First-principles data

| formula | symmetry | case | functional | remark | ²⁷Al isotropic hyperfine coupling constant [MHz] | b(²⁷Al) = (A∥ − A_iso)/2 [MHz] |
|---|---|---|---|---|---|---|
| wurtzite AlN | P63mc, No. 186 | interstitial Al, charge 0, spin 1/2, about Cs symmetry, nucleus: Al with 4 N at 1.87 to 1.91 Å, 2.83 Å from the atom with the most spin | DD-PBE0 on HSE06 geometries | the isotropic part lacks core polarization | 18.2 | 1.09 |
| α-Al2O3 | R-3c, No. 167 | complex formed by a N dopant on an O site and a N dopant on an O site, charge +2, spin 1, about C1 symmetry, nucleus: Al with 5 O at 1.83 to 1.98 Å and 1 N at 2.12 Å, 2.9 Å from the atom with the most spin | DD-PBE0 on HSE06 geometries | the isotropic part lacks core polarization | 18.1 | 3.41 |